Simulation summary

At the DFT-r2SCAN level, the 180° polarization domain wall on (314̄0) in wurtzite-structure ZnO (an IDB* with a kink every 3½ cells, whose step moves those kinks, at +5% biaxial strain across the polar axis) (remark: not checked against measurements) shows a wall energy of 120.2 mJ/m², a barrier for the whole wall to move one step of 24.9 mJ/m² and a change in polarization across the wall of 125.0 μC/cm².